Simulation summary

Calculations on interstitial Al in NiAl (space group Pm-3m) with r²SCAN (remark: this method missed its lab check on diffusion in compounds; its lowest form is Al on Ni's site plus Ni interstitial; a lower path may exist) yield a migration barrier of 0.40 eV, an activation energy of diffusion, formation plus migration (stoichiometric crystal at 300 °C) of 6.02 eV and a migration barrier counted from the lowest metastable state on its path of 0.09 eV.

Calculations on Co migration by the interstitial mechanism in hexagonal La2O3 (space group P-3m1) (path: the lowest for long-range travel within one plane, charge 0) with GGA-PBEsol (remark: not checked against measurements) yield a migration barrier of 0.59 eV.

Calculations on diffusion of the Si self-interstitial along the coincidence interface of tetragonal WSi2(110) with Si-terminated 3C-SiC(111) (matched at 4:9 surface cells, rotated by 0.2°, SiC strained by -1.7% and -2.5%) with r²SCAN (remark: this method missed its lab check; an idealized interface) yield a migration barrier (along [-111]) of 1.03 eV, a migration barrier (in the plane, perpendicular to [-111]) of 1.03 eV, a migration barrier in the easiest direction minus the bulk's of 0.59 eV and a migration barrier in the easiest direction minus the bulk's, plus the segregation energy of -3.61 eV.

With GGA-PBEsol, we obtain for the Lu adatom on Al/Lu-terminated C15 Al2Lu(110) (bulk-terminated, minimum-surface-energy termination) (remark: the same calculation in r2SCAN missed its lab check on pure metals' adatoms; its lowest form is Lu on Al's site plus Al adatom; a lower path may exist; this ideal face wouldn't be stable in equilibrium) a migration barrier (across [-110]) of 2.02 eV, an activation energy of diffusion, formation plus migration (across [-110], stoichiometric crystal at 300 °C) of 2.60 eV and a migration barrier counted from the lowest metastable state on its path (across [-110]) of 1.81 eV.

With GGA-PBEsol, we obtain for a lone iridium atom adsorbed on the (110) plane of its own fcc crystal (Ir) (larger surface supercell with 160 sites in total, non-reconstructed) (remark: the same calculation in r2SCAN missed its lab check) a migration barrier (along [-110]) of 1.05 eV and a migration barrier (across [-110]) of 1.05 eV.

Calculations on Ru vacancy in RuSi (space group Pm-3m) with r²SCAN (remark: this method missed its lab check on diffusion in compounds) yield a migration barrier of 4.23 eV and an activation energy of diffusion, formation plus migration (stoichiometric crystal at 300 °C) of 4.69 eV.

Calculations on Co interstitial migration in molybdenum monophosphide (space group #187) with RPBE on r2SCAN geometries (remark: not checked against measurements) yield a migration barrier (along [001]) of 1.79 eV, a upper bound on the migration barrier (in all three dimensions) of 3.31 eV and a solution energy at the highest saddle (against bulk Co) of 4.17 eV.

With r²SCAN, we obtain for vacancy-mediated N diffusion on the O sublattice in m-hafnium dioxide (path: the lowest for long-range travel along one line, charge -1) (remark: not checked against measurements) a migration barrier of 3.25 eV.

Calculations on Li migration by the interstitial mechanism in zinc-blende AlAs (space group F-43m) (path: the lowest for long-range travel, charge +1) with r²SCAN (remark: not checked against measurements) yield a migration barrier of 0.69 eV, a migration volume (positive if pressure raises the barrier) of 2.3 Å³, a slope of the migration barrier with tensile biaxial strain in the (001) plane of -11 meV/%, a slope of the migration barrier with tensile strain under uniaxial stress along [110] (minimum over orientations) of -14 meV/% and a slope of the migration barrier with tensile strain under uniaxial stress along [110] (maximum over orientations) of 3 meV/%.

Calculations on interstitial Ti in TiSi2 (space group Fddd) (with a the shortest axis and c the longest) with r²SCAN (remark: this method missed its lab check on diffusion in compounds) yield a migration barrier (along a) of 0.99 eV, an activation energy of diffusion, formation plus migration (along a, stoichiometric crystal at 300 °C) of 4.79 eV, a migration barrier (along b) of 1.09 eV, an activation energy of diffusion, formation plus migration (along b, stoichiometric crystal at 300 °C) of 4.89 eV, a migration barrier (along c) of 0.99 eV and an activation energy of diffusion, formation plus migration (along c, stoichiometric crystal at 300 °C) of 4.79 eV.

Calculations on Mo diffusing by the vacancy mechanism in Ru1 Ti1 (space group #221) (replacing titanium, with a titanium-site vacancy as its partner) with r²SCAN (remark: not checked against measurements; activation energies built on it missed their lab check) yield a migration barrier (in all three dimensions) of 3.28 eV and a top of the highest hop in which the guest moves (above the lowest guest-vacancy pair) of 3.28 eV.

Calculations on F migration by the vacancy mechanism in theta-TaN (space group P-6m2) (path: the lowest for long-range travel within one plane, on N's site, paired with a vacancy of N) with GGA-PBEsol (remark: a doubtful electronic state; not checked against measurements) yield a migration barrier of 3.21 eV.

With RPBE, we obtain for diffusion of the interstitial O along the Σ3 (112)[1-10] symmetric tilt grain boundary in CsCl-type IrAl (remark: not checked against measurements) a migration barrier (along [1-10]) of 1.40 eV, a migration barrier (along [11-1]) of 1.74 eV, a migration barrier in the easiest direction minus the bulk's of 1.15 eV and a migration barrier in the easiest direction minus the bulk's, plus the segregation energy of -0.64 eV.

With PBEsol on r2SCAN geometries, we obtain for Co interstitial migration in hafnium metal (space group #194) (remark: not checked against measurements; a lower path may be missing; activation energies built on it missed their lab check) a migration barrier (along [001]) of 0.25 eV and a upper bound on the migration barrier (in all three dimensions) of 0.40 eV.

Calculations on Ta interstitial migration in pentatitanium trisilicide (space group #193) with r²SCAN (remark: not checked against measurements) yield a migration barrier (along [001]) of 1.17 eV, a upper bound on the migration barrier (in all three dimensions) of 3.35 eV, a solution energy at the highest saddle (against bulk Ta) of 4.22 eV, an energy of the true interstitial above the lowest form, where it takes a host atom's site of 0.43 eV and a migration barrier as a true interstitial, never resting on a host atom's site of 0.74 eV.

With r²SCAN, we obtain for Ca on Si's site paired with one Si vacancy in CaSi2 (space group R-3m) (remark: this method missed its lab check on diffusion in compounds; a lower path may exist; may not be converged with the cell's size) a migration barrier (along c) of 4.54 eV and an activation energy of diffusion, formation plus migration (along c, stoichiometric crystal at 300 °C) of 7.34 eV.

Calculations on Hf vacancy (V_{Hf}) diffusion in hafnium mononitride (space group #225) (matrix self-diffusion) with PBEsol on r2SCAN geometries (remark: not checked against measurements; activation energies built on it missed their lab check) yield a migration barrier (in all three dimensions) of 4.90 eV.

With PBEsol on r2SCAN geometries, we obtain for Ni interstitial migration in N3 Ta4 (space group #139) (ordered alloy) (remark: not checked against measurements; a lower path may be missing) a migration barrier (within the (001) plane) of 4.37 eV, a upper bound on the migration barrier (in all three dimensions) of 4.55 eV and a solution energy at the highest saddle (against bulk Ni) of 6.57 eV.

Calculations on W migration by the vacancy mechanism in Ta (space group Im-3m) (on Ta's site, paired with a vacancy of Ta) with RPBE on r2SCAN geometries (remark: not checked against measurements) yield a migration barrier (in all three dimensions) of 1.39 eV, a top of the highest hop in which the guest moves (above the lowest guest-vacancy pair) of 1.39 eV and a solute-vacancy binding energy (positive if they attract) of 0.10 eV.

With GGA-PBEsol, we obtain for vacancy-mediated Y diffusion on the In sublattice in bixbyite indium sesquioxide (space group #206) (path: the lowest for long-range travel, charge -3) (remark: not checked against measurements) a migration barrier of 2.22 eV.

With RPBE, we obtain for diffusion of the W vacancy along the (211) twin boundary in C11b WSi2 (remark: not checked against measurements; may depend on the cell's width) a migration barrier (along [1-20]) of 3.48 eV, a migration barrier (along [21-5]) of 3.48 eV, a migration barrier in the easiest direction minus the bulk's of -2.26 eV and a migration barrier in the easiest direction minus the bulk's, plus the segregation energy of -2.67 eV.

Calculations on Ta diffusing by the vacancy mechanism in moly disilicide (space group #139) (replacing molybdenum, with a molybdenum-site vacancy as its partner) with RPBE on r2SCAN geometries (remark: not checked against measurements; a structure wasn't relaxed in its final electronic state; an upper bound; activation energies built on it missed their lab check) yield a migration barrier (within the (001) plane) of 5.89 eV, a upper bound on the migration barrier (in all three dimensions) of 8.78 eV and a top of the highest hop in which the guest moves (above the lowest guest-vacancy pair) of 5.45 eV.

With GGA-PBEsol, we obtain for Pt vacancy in PtAl2 (space group Fm-3m) (remark: the same calculation in r2SCAN missed its lab check on diffusion in compounds; a lower path may exist) a migration barrier of 2.71 eV and an activation energy of diffusion, formation plus migration (stoichiometric crystal at 300 °C) of 4.30 eV.

With r²SCAN, we obtain for Ni interstitial migration in Al1 N2 Ti1 (space group #141) (ordered alloy) (remark: not checked against measurements) a migration barrier (along [100]) of 1.26 eV, a migration barrier (in all three dimensions) of 1.33 eV and a solution energy at the highest saddle (against bulk Ni) of 7.52 eV.

With RPBE, we obtain for Al migration by the vacancy mechanism in Nb (space group Im-3m) (path: the lowest for long-range travel, on Nb's site, paired with a vacancy of Nb) (remark: an unconfirmed saddle) a migration barrier of 0.66 eV.

With HSE, we obtain for Be interstitial migration in quartz (silicon dioxide) (space group #154) (path: the lowest for long-range travel along one line, charge +2) (remark: not checked against measurements) a migration barrier of 0.55 eV, a migration volume (positive if pressure raises the barrier) of -5.9 Å³, a slope of the migration barrier with tensile biaxial strain in the (001) plane of 17 meV/%, a slope of the migration barrier with tensile strain under uniaxial stress along [100] (minimum over orientations) of 0 meV/% and a slope of the migration barrier with tensile strain under uniaxial stress along [100] (maximum over orientations) of 13 meV/%.

With RPBE, we obtain for the point defect Zr_{i} in zirconium disilicide (space group #63) (remark: the same calculation in r2SCAN missed its lab check on diffusion in compounds; a lower path may exist) a migration barrier (along c) of 0.53 eV, an activation energy of diffusion, formation plus migration (along c, stoichiometric crystal at 300 °C) of 6.33 eV and a saddle-point energy relative to the unreconstructed defect (along c) of 0.53 eV.

Calculations on Fe interstitial migration in diamond cubic elemental silicon (space group #227) (path: the lowest for long-range travel, charge 0) with HSE yield a migration barrier of 0.72 eV.

With PBEsol on r2SCAN geometries, we obtain for In interstitial migration in nickel monosilicide (space group #62) (lattice parameters b < a < c) (remark: not checked against measurements) a migration barrier (along [010]) of 1.70 eV, a migration barrier (in all three dimensions) of 2.38 eV and a solution energy at the highest saddle (against bulk In) of 5.52 eV.

Calculations on Li interstitial migration in carbon (space group #227) (path: the lowest for long-range travel, charge +1) with r²SCAN yield a migration barrier of 1.90 eV.

With GGA-PBEsol, we obtain for an adsorbed Ta atom on Si-terminated Ta2Si(211) (CuAl2 type) (surface reconstructed within the as-cleaved cell, lowest-energy structure found) (remark: the same calculation in r2SCAN missed its lab check on pure metals' adatoms; a lower path may exist; this form of the face wouldn't be stable in equilibrium) a migration barrier (across [-111]) of 2.30 eV and an activation energy of diffusion, formation plus migration (across [-111], stoichiometric crystal at 300 °C) of 3.01 eV.

Calculations on H migration by the interstitial mechanism in Rh (space group Fm-3m) (path: the lowest for long-range travel) with GGA-PBEsol yield a migration barrier of 0.48 eV.